Simulation summary

Within rev-vdW-DF2//r²SCAN+rVV10, the reaction [C5H7O2]* + Hf(NO3)4 → NO3* + [C5H7O2]Hf(NO3)3* at a full inhibitor layer of acetylacetone (enol) (bound by Hacac + OH* → C5H7O2* + H2O; 3.3 per nm²) on amorphous HfO2 with 6.7 OH per nm² (1.19 nm² cell) (remark: not checked against measurements; one patch of a glass that a learned potential made) is found to have a reaction energy (from the separated reactants to the adsorbed products) of -0.69 eV.
The reaction [C4H10O3Si]H* + HfCp(NMe2)3 → [C4H10O3Si]Hf(C5H5)(NMe2)2* + HNMe2 (HfCp(NMe2)3 = (cyclopentadienyl)tris(dimethylamido)hafnium) at a full inhibitor layer of butyltrihydroxysilane (bound by Si(nBu)(OH)3 → SiC4H11O3* + ½ H2; 5.1 per nm²), less one molecule per cell, on clean Ru(0001) (lateral cell area: 1.57 nm²) was studied in optB88-vdW//r²SCAN+rVV10 (remark: not checked against measurements; an unconfirmed saddle; the reference layer relaxed to a lower form), where its transition-state energy (relative to the separated reactants) equals 0.38 eV and its activation barrier (from the adsorbed state) equals 1.32 eV.
The reaction [C4H7O2]* + Ru(tmm)(CO)3 → [C4H7O2]Ru(tmm)(CO)2* + CO (Ru(tmm)(CO)3 = tricarbonyl(trimethylenemethane)ruthenium) at a full inhibitor layer of butanoic acid (bound by nPrCOOH → C4H7O2* + ½ H2; 6.1 per nm²) on clean Cu(111) (1.48 nm² supercell, gas pressure 10 Pa) was studied in transition-state theory on r²SCAN+rVV10 (remark: not checked against measurements; from a constrained structure, not a true saddle; with estimated vibrations), where its log10 of the prefactor of the reaction from the adsorbed state in s⁻¹ (250 °C) equals 12.6 and its log10 of the rate constant of the reaction from the adsorbed state in s⁻¹ (250 °C) equals -30.8.
Within transition-state theory on rev-vdW-DF2//r²SCAN+rVV10, the reaction ZnEt2 → ZnEt* + Et* (ZnEt2 = diethylzinc) at a full inhibitor layer of aniline (bound by aniline → C6H6N* + ½ H2; 4.5 per nm²), less one molecule per cell, on bare TiN(100) (1.78 nm² cell, gas at 10 Pa) (remark: not checked against measurements; its electronic state is in doubt; the product can fall back, so it assumes a further step that takes 1 s; with estimated vibrations) is found to have a log10 of the net rate per site in s⁻¹, ignoring competing reactions (150 °C) of -7.9, a log10 of the net rate per site in s⁻¹, ignoring competing reactions (250 °C) of -9.0 and a log10 of the net rate per site in s⁻¹, ignoring competing reactions (350 °C) of -9.7.
Within transition-state theory on r²SCAN+rVV10, the reaction O-H* + Ru(EtCp)(dmpd) → O-Ru(EtCp)* + Hdmpd (Ru(EtCp)(dmpd) = (2,4-dimethylpentadienyl)(ethylcyclopentadienyl)ruthenium) at a full inhibitor layer of butylphosphonic acid (bound by BuPO3H2 + OH* → PC4H10O3* + H2O; 0.7 per nm²) on methylated amorphous SiO$_{2}$ with 2.8 × 10¹⁴ Si-CH$_{3}$/cm² and 1.4 × 10¹⁴ OH/cm² (SiOCH model) (1.45 nm² supercell, gas pressure 10 Pa) (remark: not checked against measurements; from a constrained structure, not a true saddle; one patch of a glass that a learned potential made; the slab may have a lower form; the top may be a constrained point on the way into the layer; with estimated vibrations) is found to have a log10 of the rate constant of the reaction from the adsorbed state in s⁻¹ (250 °C) of -6.5.
The reaction AlCl3 → AlCl2* + Cl* at a full inhibitor layer of aniline (bound by aniline → C6H6N* + ½ H2; 2.7 per nm²), less one molecule per cell, on bare W(110) (1.48 nm² cell) was studied in r²SCAN+rVV10 (remark: not checked against measurements), where its transition-state energy (relative to the separated reactants) equals -3.22 eV, its activation barrier (from the adsorbed state) equals 0.11 eV and its reaction energy (from the separated reactants to the adsorbed products) equals -3.37 eV.
The reaction MoF6 → MoF4* + F* + F* at a full inhibitor layer of (dimethylamino)trimethylsilane (bound by SiMe3(NMe2) → SiC5H14N* + ½ H2; 2.0 per nm²), less one molecule per cell, on clean Mo(110) (lateral cell area: 1.54 nm²) was studied in rev-vdW-DF2//r²SCAN+rVV10 (remark: not checked against measurements; from a constrained structure, not a true saddle), where its transition-state energy (relative to the separated reactants) equals -4.16 eV.
Within transition-state theory on ωB97M-V//r²SCAN+rVV10, the reaction Ru(tmm)(CO)3 → Ru(tmm)(CO)2* + CO (Ru(tmm)(CO)3 = tricarbonyl(trimethylenemethane)ruthenium) at a full inhibitor layer of pinacolborane (bound by HBpin + H* → BC6H12O2* + H2; 1.7 per nm²), less one molecule per cell, on amorphous Si3N4 with 4.3 NH2 and 4.3 NH per nm² (1.16 nm² cell, gas at 10 Pa) (remark: not checked against measurements; an unconfirmed saddle; its edge-sharing tetrahedra may be unusually reactive; one patch of a glass that a learned potential made; the slab has a lower form; with estimated vibrations) is found to have a log10 of the net rate per site in s⁻¹, ignoring competing reactions (150 °C) of -10.6, a log10 of the net rate per site in s⁻¹, ignoring competing reactions (250 °C) of -8.6 and a log10 of the net rate per site in s⁻¹, ignoring competing reactions (350 °C) of -7.2.